a-SiO2 surface at a coverage of 4.1 F nm⁻², etch step (*O)SiF3 + FNO(g) → *ONO + SiF4(g) (FNO breaking the last Si-O back bond; once the site has reacted with 1 HF), at the Si that starts bonded to F at 1.56, F at 1.57, F at 1.57 and O at 1.61 Å, whose 1.61 Å bond breaks, 1.45 nm² cell | HSE06-D3(BJ)//r2SCAN+rVV10 with a CCSD(T) cluster correction (remark: r2SCAN+rVV10 missed its lab check on barriers; a lower path may exist; one patch of a glass that a learned potential made; one site of one small amorphous model; the surface is metastable, as it has a lower form) | intrinsic activation barrier (referenced to the adsorbed reactants): 0.48 eV | TS energy relative to isolated reactants: 0.31 eV | reverse barrier from the adsorbed products: 0.63 eV
H-terminated Si(111) with one H per top-layer Si atom, etch step (*Si)GeH2F + HF(g) → *SiH + GeH2F2(g) (HF breaking the last Ge-Si back bond), 1.15 nm² cell | HSE06-D3(BJ)//r2SCAN+rVV10 (remark: r2SCAN+rVV10 missed its lab check on barriers) | ΔE‡ relative to the adsorbed state: 1.99 eV | transition state energy with respect to the separated reactants: 1.60 eV | reverse barrier from the adsorbed products: 1.72 eV